We ran DFT-PBEsol on InCdSbSe(11-20) surface in R3m (13.4 Å film) and found that its ionization potential is 4.94 eV.